Computed values

DFT (r2SCAN) predicts that NaLi4Ag3F12 (Im-3) has an average silver spin moment with its induced spin polarisation included of 0.66 μ_B. r²SCAN+U predicts that CaNi(SO4)2 (C2/m) has an average nickel spin moment with its induced spin polarisation included of 2 μ_B. r²SCAN+U predicts that Li4MnCl6F (I-4m2) has an average manganese spin moment with its induced spin polarisation included of 4 μ_B. r²SCAN+U gives Ni2P2O7 (C2/m) an average nickel spin moment with its induced spin polarisation included of 2 μ_B.